First-principles data

HISS run on H_i point defect near the interface of a-HfO₂ on a-InGa₃Zn₂O₈, 3.4 Å into the amorphous HfO2 from interface 2, bonded to 1 O at charge +1, bonded to 2 Hf at charge -1 (remark: one site in one model; shallow levels aren't counted) finished: lowest-formation-energy charge state across the whole amorphous InGa₃Zn₂O₈ band gap = 1 e
r2SCAN run on Hf on Ga's site near the interface of amorphous Al2O3 on amorphous InGa3Zn2O8, 2.2 Å into the amorphous InGa3Zn2O8 from interface 1 (remark: one site in one model; shallow levels aren't counted) finished: lowest-formation-energy charge state across the whole amorphous InGa₃Zn₂O₈ band gap = 1 e